Computed values

According to r2SCAN+U, orthorhombic F6KNiSc [Imma] has an a-axis hole mass mh,a of 1.9 mₑ. According to DFT (r2SCAN), trigonal Cu4La2SnZn [P-3m1] has a hyperbolic bandwidth of 0.00 eV and an absorptive part ε2 of the interband dielectric function averaged from 800 to 2500 nm of 33. At the DFT (r2SCAN) level, rhombohedral GaRu3Sc2 [R-3m] shows a rigidity modulus of 53.1 GPa, a modulus of elasticity of 144 GPa, a negative ratio of transverse to axial strain of 0.36, a mass density of 7.81 g/cm^3, an inverse volume compressibility of 166 GPa and a Ranganathan–Ostoja-Starzewski anisotropy index of 0.89. According to DFT (r2SCAN), D019 MoCo3 [P63/mmc] has an unscreened intraband plasma energy of 2.43 eV, a lowest plasmon energy ħω_pl of 10.41 eV, a solar absorptivity of the opaque material of 33 %, a light transmittance τv of a 10 nm layer of 8 % and an absorptive part ε2 of the interband dielectric function averaged from 800 to 2500 nm of 62. At the hybrid DFT (HSE06) level, KMgNpCl6 [P-31c] shows a computed energy band gap of 3.94 eV. At the DFT (r2SCAN) level, orthorhombic InPd2Sn [Pmmn] shows a density of states at the Fermi level with spin-orbit coupling of 0.46 per eV per atom. At the DFT (r2SCAN) level, rhombohedral Ag6F12Mo [R-3] shows an atomic volume of 15.7 Å^3/atom. According to r2SCAN+U, monoclinic Lu2MnO6Ti [P2_1/c] has an E_f of -3.38 eV/atom. At the DFT (r2SCAN) level, orthorhombic Cu4Ge2Sr [Cmmm] shows a hyperbolic bandwidth of 0.00 eV and an absorptive part ε2 of the interband dielectric function averaged from 800 to 2500 nm of 18. At the DFT (r2SCAN) level, cubic Cu3Pr3Sb4 [I-43d] shows a VB1–VB2 splitting of 0.00 eV. At the DFT (r2SCAN) level, tetragonal F19Ga3Sn5 [I4cm] shows an energy above the convex hull of 6 meV/atom, a cohesive energy of 4.16 eV/atom, a mass density of 4.80 g/cm^3 and a ΔEf with SOC of -2.614 eV/atom. According to hybrid DFT (HSE06), Ag2SnTe2S [Cmc21] has a computed direct band gap of 0.66 eV, a computed electronic band gap Eg with SOC included of 0.52 eV and a computed smallest direct gap including spin–orbit coupling (SOC) of 0.54 eV. At the r2SCAN+U level, triclinic As2Ni3O8 [P-1] shows a Weiss constant θ of -52 K. According to r2SCAN+rVV10, monoclinic LiRb2S4U [P2/m] has a computed energy band gap of 1.11 eV. According to DFT (r2SCAN), tetragonal AlCa2Pt4Sn3 [P-4m2] has a real part of the dielectric function at 633 nm of -9.6 and an ε″(633 nm) of 9.3. At the DFT (r2SCAN) level, cubic La3Rh3Te4 [I-43d] shows a computed energy band gap of 0.00 eV. At the DFT (r2SCAN) level, hexagonal In3IrY8 [P6_3mc] shows a Fermi-level DOS projected onto Y 4d orbitals (per eV per Y atom) of 0.096, a Fermi-level DOS projected onto Ir 5d orbitals (per eV per Ir atom) of 0.024, a Fermi-level DOS projected onto In 5s orbitals (per eV per In atom) of 0.003 and a Fermi-level DOS projected onto In 5p orbitals (per eV per In atom) of 0.042. According to DFT (r2SCAN), monoclinic As4Pd4TiZr2 [Pm] has a K0 of 135 GPa. According to r2SCAN+rVV10, orthorhombic BiLa4NSn [Cmcm] has a ⟨q_Bader⟩(La) of 1.38 e, a ⟨q_Bader⟩(Sn) of -2.00 e, a ⟨q_Bader⟩(Bi) of -1.75 e and a ⟨q_Bader⟩(N) of -1.78 e. At the r2SCAN shifted to the HSE06 gap level, monoclinic CdO6Pb2Te [C2/c] shows a refractive index n at 3° from [100] (λ = 589 nm) of 2.29, a refractive index along the b axis at 589 nm of 2.30 and a RI at 589 nm (close to the ab-plane normal) of 2.31. According to r2SCAN+U, tetragonal NiO6SbSr2 [I4/m] has a Curie point temperature of 68 K, a MFA critical temperature Tc of 84 K, a Weiss constant θ of 84 K, a spin wave (SW) bandwidth WSW of 63 meV, a quadratic spin-wave dispersion coefficient of 231 meV Å² and an A_exch of 0.76 pJ/m. At the r2SCAN+rVV10 level, CsKNaAs [P-3m1] shows a VB1–VB2 splitting of 0.00 eV. At the DFT (r2SCAN) level, hexagonal PPtSc [P-62m] shows a volume-normalized absorption cross section of a small nanosphere in water (400–700 nm) of 12 μm²/μm³ and a volume-normalized absorption cross section of a small nanosphere in water (700–1350 nm) of 3.9 μm²/μm³. At the DFT (r2SCAN) level, monoclinic Au3Si2Sr [C2/m] shows a plasma energy of 4.16 eV, a vF,rms of 5.95 ×10⁵ m/s, a ρ0λ product of 18.4 ×10⁻¹⁶ Ω m², an ωp,min of 2.83 eV, a max. plasma freq. of 5.27 eV and a ρλ along the most favorable axis of 12.5 ×10⁻¹⁶ Ω m². According to DFT (r2SCAN), hexagonal MgSc6Te2 [P-62m] has an abs(m_spin) on Sc (SOC) of 0.15 Bohr magnetons and a net spin magnetic moment including spin–orbit interaction of 1.59 μB per formula unit. At the DFT (r2SCAN) level, rhombohedral InPt4Sc3 [R-3m] shows a N(EF) of 0.49 per eV per atom. At the r2SCAN+rVV10 level, triclinic C2H18N18 [P-1] shows a mean Bader atomic volume of carbon of 5.5 Å3, a mean Bader atomic volume of hydrogen of 3.1 Å3 and a mean Bader atomic volume of nitrogen of 13.5 Å3. According to DFT (r2SCAN), SrPtZnGa2 [I-4m2] has a CIE L* of 80, an a* (CIELAB colour) of 5, a yellowness (b*) of 12 and a chroma in the CIE L*a*b* colour space of 13. According to DFT (r2SCAN), orthorhombic CuLa2Ru [Amm2] has a reflectance at a wavelength of 450 nm of 59 %, a reflectance at a wavelength of 550 nm of 61 %, a reflectance at a wavelength of 633 nm of 62 % and a reflectance at a wavelength of 650 nm of 62 %. According to r2SCAN+rVV10 shifted to the HSE06 gap, monoclinic I6Sc2Tl [C2/m] has a refractive index along the b axis at 589 nm of 1.51, a refractive index n at 33° from [100] (λ = 589 nm) of 2.13 and a n (λ = 589 nm, E at 34° to c) of 2.26. At the r2SCAN+rVV10 level, SrLaAuSe3 [P21/m] shows an energy above the convex hull of 99 meV/atom, a cohesive energy of 4.73 eV/atom, a mass density of 6.62 g/cm^3 and a ΔEf with SOC of -1.714 eV/atom. According to DFT (r2SCAN), hexagonal BRu [P6_3/mmc] has an unscreened intraband plasma energy of 5.71 eV, a minimum Drude plasma frequency over polarization directions of 2.85 eV, a lowest plasmon energy ħω_pl of 1.45 eV, an onset of interband transitions of 0.49 eV, an extent of the optically clear region above the plasmon energy of 0.00 eV and a solar absorptivity of the opaque material of 49 %.